| crystal | space group | system | experiment | theory | remark | electron effective mass m* [mₑ] |
|---|---|---|---|---|---|---|
| tetragonal Ba2ZrSnO6 | P4/mmm | - | - | AM05 | - | 0.38 |
| trigonal HgZn5Se2Te4 | P3m1 | - | - | DFT-PBE | - | 0.06 |
| monoclinic BaMgTe4 | P21/c | - | - | DFT (LDA) | - | 0.38 |
| Ba2ZrTiO6 | P4/mmm | -1.5% biaxial strain in the (001) plane | - | DFT-PBE | - | 0.62 |
| Pb2SnTiO6 | P4/mmm | - | - | r²SCAN+rVV10 | doubtful | 0.75 |
| CdZnCl4 | I-4 | -1.5% biaxial strain in the (100) plane, other dimensions held | - | DFT-PBEsol | - | 0.44 |
| monoclinic In2O3 (indium(III) oxide) | C2/m | - | In2O3 (Ia-3): electron mass = 0.3 m_e (density-of-states) | DFT-PBEsol | - | 0.15 |
| CeOSe | F-43m | - | - | DFT-PBEsol | doubtful | 3.89 |